{"formula": "PNbS4", "sg": "I-4", "case": "(100) surface, 5.6 Å film", "xc": "PBEsol", "remark": "doubtful: the cells may differ in a second way, such as a distortion that only some of them made, so their differences needn't come from the stated change", "surface energy [J/m2]": 0.24}
{"formula": "Hf4C3N", "sg": "R-3m", "case": "(11-20) surface, 4.9 Å film", "xc": "PBEsol", "remark": "doubtful: it includes the strain energy of another functional's geometry", "surface energy [J/m2]": 3.94}
{"formula": "WGeSi", "sg": "I4mm", "xc": "PBE", "density of states within about 0.2 eV of the Fermi level [states/eV per atom]": 0.165, "mean Fermi velocity [10⁵ m/s]": 4.958}
{"formula": "iridium(IV) oxide", "case": "neutral oxygen vacancy (V_O) in a sheet, 36-atom supercell, O-rich conditions", "xc": "PBEsol", "defect formation energy [eV]": 2.47}
{"formula": "MoSeTe", "sg": "R3m", "case": "free-standing 2D crystal, 3-layer", "xc": "LDA", "remark": "doubtful", "electron affinity [eV]": 5.15}
{"formula": "Ba2SrTi3O9", "sg": "P-3m1", "xc": "rigid-ion Morse (force field)", "bulk modulus [GPa]": 164}
{"formula": "Fe4Co6Mn5Ni", "sg": "Fmmm", "xc": "PET-OMat-S (machine-learned potential)", "shear modulus (Hill average) [GPa]": 103.5, "Young's modulus (Hill average) [GPa]": 247.8, "highest zone-centre vibration of the computed cell [cm⁻¹]": 268.6, "energy of mixing from Fe2Co3Ni3 and Fe2Co3Mn3 in the Pmmm structure [meV/atom]": 22.47, "Poisson's ratio (Hill average)": 0.197, "longitudinal speed of sound in a polycrystal [km/s]": 5.640}
{"formula": "HfTaNbC3(010) slab", "sg": "Imm2", "case": "t_film = 9.0 Å", "xc": "PET-MAD-S 1.6 (machine-learned potential)", "surface energy [J/m2]": 1.62}
{"formula": "HfZrS4", "sg": "P2/m", "case": "free-standing 2D crystal, 2-layer", "xc": "GLLB-SC", "remark": "doubtful", "mean electron mass [m_e]": 0.47}
{"formula": "HfSTe", "sg": "P3m1", "case": "sheet, 4 layers", "xc": "PBE+D3(BJ)", "cleavage energy [J/m2]": 0.45}
{"formula": "2H-tungsten(IV) telluride", "case": "free-standing 2D crystal, 4-layer", "xc": "r²SCAN", "ionization energy [eV]": 4.71}
{"formula": "CrB4", "sg": "Immm", "case": "(110) surface, 9.7 Å film", "xc": "PBEsol", "remark": "doubtful", "work function [eV]": 5.33}